Simulation summary

We ran GGA-PBEsol on an indium substitutional on yttrium in B4Y (No. 127) (sublattice concentration 1/8) and found that its DOS within ~0.4 eV of E_F is 0.137 states/eV per atom.

When CoGeSi (No. 216) is calculated with HSEsol, the DOS within ~0.4 eV of E_F is 0.249 states/eV per atom.

When Al3PdZr2 (No. 166) is calculated with GGA-PBEsol, the DOS within ~0.4 eV of E_F is 0.872 states/eV per atom.

We ran GGA-PBEsol on an iridium substitutional on cobalt (next to 5 Co, 2 Nb and 6 Ti) in Co6NbTi5 (No. 12) (sublattice concentration 1/12) (remark: doubtful: it relaxed to a cell whose proportions differ from the given one's by over 8%) and found that its DOS within ~0.4 eV of E_F is 0.899 states/eV per atom.

We ran HSE on a neutral tin antisite on the silicon site (site 11 of 12) in ordered Sn0.1875Ge0.0625Si0.75 (No. 8) (simulation box of 32 atoms) and found that its DOS within ~0.4 eV of E_F is 0.051 states/eV per atom.

We ran rev-vdW-DF2 on an antimony substitutional on tungsten (site 2 of 4) in ordered WS0.5Te1.5 (No. 6) (doped with 12.5% antimony) and found that its DOS within ~0.4 eV of E_F is 0.378 states/eV per atom.

When a neutral niobium antisite on the rhodium site in Mn3Nb2Rh (No. 194) (simulation box of 36 atoms) is calculated with GGA-PBEsol, the DOS within ~0.4 eV of E_F is 1.158 states/eV per atom.

We ran GGA-PBEsol on neutral interstitial carbon in SbSe3Te4Y8 (No. 166) (simulation box of 32 atoms) and found that its DOS within ~0.4 eV of E_F is 0.420 states/eV per atom.

When B2 CoSi is calculated with HISS, the DOS within ~0.4 eV of E_F is 0.094 states/eV per atom, the spin polarisation in the vicinity of the Fermi level is 46.77 % and the max. atomic spin moment m_s is 1.105 Bohr magnetons.

When BaSr5Mg4 (P4/mmm) is calculated with r²SCAN, the DOS within ~0.4 eV of E_F is 1.010 states/eV per atom.

We ran HSE on a zinc substitutional on aluminum (next to 6 Al, 2 Cu, 1 Mo and 3 W) in ordered W1.5Mo0.5CuAl5 (No. 123) (sublattice concentration 1/20) and found that its DOS within ~0.4 eV of E_F is 0.094 states/eV per atom.

We ran r²SCAN on AuOP2Y2 (No. 12) and found that its DOS within ~0.4 eV of E_F is 0.082 states/eV per atom.

When a neutral silicon monovacancy in Ni3Si2Zn (No. 191) (simulation box of 36 atoms) is calculated with HSE, the DOS within ~0.4 eV of E_F is 0.319 states/eV per atom.

We ran r2SCAN+D3(BJ)-ATM on Mg5Pt20Zn14Sn (I4/m) (remark: doubtful) and found that its DOS within ~0.4 eV of E_F is 0.224 states/eV per atom.

When a selenium substitutional on tellurium (site 2 of 2) in GeLa4Te3 (No. 65) (sublattice concentration 1/12) is calculated with DFT-LDA, the DOS within ~0.4 eV of E_F is 0.417 states/eV per atom.

We ran mBEEF on SeTi2 (No. 12) and found that its DOS within ~0.4 eV of E_F is 0.865 states/eV per atom.